Simulation summary

gas-phase abstraction Mo(PhEt)2 + CH3 → Mo(cyclo[C(CHCH3)CHCHCHCHCH])(PhEt) + CH4, PhEt: ethylbenzene / transition-state theory with Eckart tunneling on PW6B95-D3(BJ)//ωB97X-D3(BJ) (remark: not checked against measurements) / common logarithm of the high-pressure limiting rate coefficient in cm³ molecule⁻¹ s⁻¹ at 100 °C: -16.8 / common logarithm of the high-pressure limiting rate coefficient in cm³ molecule⁻¹ s⁻¹ at 200 °C: -16.1 / common logarithm of the high-pressure limiting rate coefficient in cm³ molecule⁻¹ s⁻¹ at 300 °C: -15.5 / common logarithm of the high-pressure limiting rate coefficient in cm³ molecule⁻¹ s⁻¹ at 400 °C: -15.1
ligand redistribution SiH2Br2(g) + AlH3(g) → SiH3Br(g) + AlH2Br(g) / transition-state theory with Eckart tunneling on ωB97M-V//ωB97X-D3(BJ) (remark: not checked against measurements; overstated, as the saddle lies below the reactants) / common logarithm of the high-pressure limiting rate coefficient in cm³ molecule⁻¹ s⁻¹ at 100 °C: -14.1 / common logarithm of the high-pressure limiting rate coefficient in cm³ molecule⁻¹ s⁻¹ at 200 °C: -13.9 / common logarithm of the high-pressure limiting rate coefficient in cm³ molecule⁻¹ s⁻¹ at 300 °C: -13.8 / common logarithm of the high-pressure limiting rate coefficient in cm³ molecule⁻¹ s⁻¹ at 400 °C: -13.7
gas-phase oxidative addition Pt(CH3)2(cod) + H2S → PtH(CH3)2(cod)(SH), cod: 1,5-cyclooctadiene / transition-state theory with Eckart tunneling on r2SCAN-D4//ωB97X-D3(BJ) (remark: the same calculation in ωB97M-V missed its lab check on rates; part of the path wasn't followed, so the barrier may be higher; may be far slower at low pressure) / common logarithm of the high-pressure limiting rate coefficient in cm³ molecule⁻¹ s⁻¹ at 100 °C: -25.7 / common logarithm of the high-pressure limiting rate coefficient in cm³ molecule⁻¹ s⁻¹ at 200 °C: -23.2 / common logarithm of the high-pressure limiting rate coefficient in cm³ molecule⁻¹ s⁻¹ at 300 °C: -21.5 / common logarithm of the high-pressure limiting rate coefficient in cm³ molecule⁻¹ s⁻¹ at 400 °C: -20.3
gas-phase silylation Rh(EtCp)(cod) + SiH4 → Rh(SiH3)(cod) + EtCpH, EtCpH: 1-ethylcyclopentadiene, cod: 1,5-cyclooctadiene / transition-state theory with Eckart tunneling on PBE0-D3(BJ)//ωB97X-D3(BJ) (remark: not checked against measurements; part of the path wasn't followed, so the barrier may be higher; a lower saddle may exist) / common logarithm of the high-pressure limiting rate coefficient in cm³ molecule⁻¹ s⁻¹ at 100 °C: -31.2 / common logarithm of the high-pressure limiting rate coefficient in cm³ molecule⁻¹ s⁻¹ at 200 °C: -27.3 / common logarithm of the high-pressure limiting rate coefficient in cm³ molecule⁻¹ s⁻¹ at 300 °C: -24.8 / common logarithm of the high-pressure limiting rate coefficient in cm³ molecule⁻¹ s⁻¹ at 400 °C: -22.9
gas-phase oxygen transfer Rh(acac) + N2O → RhO(acac) + N2, acac: acetylacetonate / transition-state theory with Eckart tunneling on ωB97M-V//ωB97X-D3(BJ) (remark: this method missed its lab check on rates; a ground state's spin is unsure; a lower saddle may exist; a far lower saddle may exist) / common logarithm of the high-pressure limiting rate coefficient in cm³ molecule⁻¹ s⁻¹ at 100 °C: -16.2 / common logarithm of the high-pressure limiting rate coefficient in cm³ molecule⁻¹ s⁻¹ at 200 °C: -15.7 / common logarithm of the high-pressure limiting rate coefficient in cm³ molecule⁻¹ s⁻¹ at 300 °C: -15.4 / common logarithm of the high-pressure limiting rate coefficient in cm³ molecule⁻¹ s⁻¹ at 400 °C: -15.1
the gas-phase protolysis Ir(CH2CHCHCH2)Cp + N2H4 → Ir(CH2CHCHCH2)(NH2NH) + CpH / transition-state theory with Eckart tunneling on r2SCAN-D4//ωB97X-D3(BJ) (remark: the same calculation in ωB97M-V missed its lab check on rates) / common logarithm of the high-pressure limiting rate coefficient in cm³ molecule⁻¹ s⁻¹ at 100 °C: -30.2 / common logarithm of the high-pressure limiting rate coefficient in cm³ molecule⁻¹ s⁻¹ at 200 °C: -27.0 / common logarithm of the high-pressure limiting rate coefficient in cm³ molecule⁻¹ s⁻¹ at 300 °C: -24.8 / common logarithm of the high-pressure limiting rate coefficient in cm³ molecule⁻¹ s⁻¹ at 400 °C: -23.3
the gas-phase insertion TaH3Cp2 + SiH2 → TaH2(SiH3)Cp2 / transition-state theory with Eckart tunneling on ωB97M-V//ωB97X-D3(BJ) (remark: this method missed its lab check on rates; in ωB97M-V at 300 °C it's limited by collisions, so only an upper bound; overstated, as the saddle lies below the reactants; may be far slower at low pressure) / common logarithm of the high-pressure limiting rate coefficient in cm³ molecule⁻¹ s⁻¹ at 100 °C: -9.4 / common logarithm of the high-pressure limiting rate coefficient in cm³ molecule⁻¹ s⁻¹ at 200 °C: -9.3 / common logarithm of the high-pressure limiting rate coefficient in cm³ molecule⁻¹ s⁻¹ at 300 °C: -9.3 / common logarithm of the high-pressure limiting rate coefficient in cm³ molecule⁻¹ s⁻¹ at 400 °C: -9.2
protonolysis reaction Ga(C2H5)2Cl(g) + HCl(g) → Ga(C2H5)Cl2(g) + C2H6(g) / transition-state theory with Eckart tunneling on CCSD(T)//ωB97X-D3(BJ) (remark: the same calculation in ωB97M-V missed its lab check on rates; its basis overbinds saddles with such heavy atoms, so the barrier is probably too low) / common logarithm of the high-pressure limiting rate coefficient in cm³ molecule⁻¹ s⁻¹ at 100 °C: -18.7 / common logarithm of the high-pressure limiting rate coefficient in cm³ molecule⁻¹ s⁻¹ at 200 °C: -17.6 / common logarithm of the high-pressure limiting rate coefficient in cm³ molecule⁻¹ s⁻¹ at 300 °C: -16.8 / common logarithm of the high-pressure limiting rate coefficient in cm³ molecule⁻¹ s⁻¹ at 400 °C: -16.2